First-principles data

BEEF-vdW on rev-vdW-DF2 geometries run on pristine Cu(100), ordered monolayer of the phosphonic acid C18H39O3P (R-PO(OH)2 → RPO3H* + ½ H2, R = octadecyl), 5.26 molecules/nm², 2 per cell (remark: not checked against measurements) finished: work function of the uncoated surface = 4.74 eV